First-principles data

## NaFe$_{2}$O$_{3}$ (space group P$\bar{3}$m1)
r2SCAN meta-GGA results
E$_{f}$: -1.60 eV/atom